luzonite-type Ga3AlAs4, lanthanum-on-gallium substitution (La_Ga), an ordered alloy; HSE06; nearest-neighbor La-As distance (charge state 0): 2.82 angstrom; La off-site displacement, q = 0: 0.34 angstrom